Calculated properties

Be1 Cd4 Mg1 Se2 Te4 (C2, monoclinic), +2% strain along [010], no Poisson relaxation by r²SCAN (remark: without LO-TO splitting) -> highest zone-center phonon 391 cm-1
Cu3 Ti4 W1 (P4/mmm, tetragonal) by EAM (force field) (remark: without LO-TO splitting) -> highest zone-center phonon 254 cm-1